Crystal, Space group, Method, Absorption cross section per unit volume of a small sphere in water from 400 to 700 nm [μm²/μm³], Absorption cross section per unit volume of a small sphere in water from 700 to 1350 nm [μm²/μm³]
YZrSi2, Pmc21, r2SCAN, 13, 5.6
orthorhombic YRhPdAu, "Pmmm, no. 47", r2SCAN, 9.9, 5.6
orthorhombic La4Pd3Au, "Pmm2, no. 25", r2SCAN, 21, 7.8
orthorhombic PdPt3Ge2, "Pmc21, no. 26", r2SCAN, 15, 4.5
Sr2Pt2Bi, C2/c, r2SCAN+rVV10, 18, 6.9
hexagonal NaSrPt6B2, "P6/mmm, no. 191", r2SCAN, 18, 4.2
hexagonal YPd6Sn4, "P-6m2, no. 187", r2SCAN, 18, 6.3
tetragonal MgZnAl2, "I4/mmm, no. 139", r2SCAN, 4.1, 1.8
tetragonal Zr4MoPd3, "P4/mmm, no. 123", r2SCAN, 19, 4.8
orthorhombic BaPd2In5, "Immm, no. 71", r2SCAN, 20, 3.7
orthorhombic Cu4AlSi, "Cmcm, no. 63", r2SCAN, 21, 3.5
rhombohedral TlCa3I8, "R-3m, no. 166", r2SCAN+rVV10, 4.2, 2.7
orthorhombic Ca2Ir5Ga4, "Fmmm, no. 69", r2SCAN, 21, 4.8
orthorhombic YNiAl3, "Pnma, no. 62", r2SCAN, 13, 5.9
orthorhombic Zr6AlC4, "Cmcm, no. 63", r2SCAN, 13, 6.7
monoclinic Ba2MgPt2In3, "Cm, no. 8", r2SCAN, 19, 6.8
tetragonal Ti4Nb3Al9, "P4/mmm, no. 123", r2SCAN, 15, 5.2
tetragonal SrPt2AlGe, "P4/nmm, no. 129", r2SCAN, 32, 5.7
rhombohedral Rh2Te3, "R-3c, no. 167", r2SCAN, 11, 4.9
Rh5IrB4, C2/m, r2SCAN, 19, 5.1
rhombohedral La3Pt8Au, "R3m, no. 160", r2SCAN, 13, 4.3
tetragonal VCuAl2, "P4/mmm, no. 123", r2SCAN, 13, 5.9
cubic InRh5S8, "F-43m, no. 216", r2SCAN, 13, 3.2
rhombohedral CaPt6Al12, "R-3m, no. 166", r2SCAN, 10, 3.3